formula; space group; system; functional; remark; result
YPt3Ni2; P6/mmm; -; PBEsol; -; density of states within about 0.4 eV of the Fermi level 0.856 states/eV per atom
In8N7As; Pm; -; HSE12s; -; density of states within about 0.4 eV of the Fermi level 0.043 states/eV per atom
Mn2FePtNi4; P-1; -; PBEsol; -; "density of states within about 0.4 eV of the Fermi level 1.263 states/eV per atom; spin polarisation near the Fermi level 12.63 %; largest spin moment on one atom 2.796 μB; energy of mixing from Fe3PtNi4 and Mn3PtNi4 in the C2/m structure 3.321 meV/atom"
Ta3NbW4; Pmmm; Cr substituting for Nb, 1 in 4; MS-B86bl; -; density of states within about 0.4 eV of the Fermi level 0.695 states/eV per atom
Ta3Ni; Pm-3n; -; BEEF-vdW; -; density of states within about 0.4 eV of the Fermi level 1.050 states/eV per atom
TiV2Se6; -; isolated sheet; LDA; -; "density of states within about 0.4 eV of the Fermi level 0.550 states/eV per atom; spin polarisation near the Fermi level 9.03 %; largest spin moment on one atom 0.789 μB"
V3Mo2; R-3m; -; HSE06; -; density of states within about 0.4 eV of the Fermi level 0.706 states/eV per atom
Ca3N; P63/mcm; -; r2SCAN; -; density of states within about 0.4 eV of the Fermi level 0.484 states/eV per atom
Lu3NiGa2In3; P-62m; -; BEEF-vdW; -; density of states within about 0.4 eV of the Fermi level 0.320 states/eV per atom
RhIn2; I4/mcm; -; PBEsol; -; density of states within about 0.4 eV of the Fermi level 0.483 states/eV per atom
ordered W1.5Mo1.5Pt; P4mm; Pd_{Pt} (next to 4 Mo and 8 W), 1 in 8; optB88-vdW; -; density of states within about 0.4 eV of the Fermi level 0.834 states/eV per atom
V11Ir; C2/m; neutral V vacancy (site 4 of 5), 24-atom cell; r2SCAN+SOC; -; density of states within about 0.4 eV of the Fermi level 1.236 states/eV per atom
WPt9Cu2; P4/mmm; Fe substituting for Cu, 1 in 8; PBEsol; -; "density of states within about 0.4 eV of the Fermi level 0.879 states/eV per atom; spin polarisation near the Fermi level -0.16 %; largest spin moment on one atom 3.286 μB"
Si4C3Ge; Amm2; V_{Si}^{0} (next to 2 C), 32-atom cell; PBEsol; -; density of states within about 0.4 eV of the Fermi level 0.153 states/eV per atom
BaCaZnIn; F-43m; Hf_{Ca}, 1 in 8; HSE06; doubtful; density of states within about 0.4 eV of the Fermi level 0.543 states/eV per atom
BaPd2Al; R-3m; Pb_{Al}, 1 in 8; LDA; -; density of states within about 0.4 eV of the Fermi level 0.486 states/eV per atom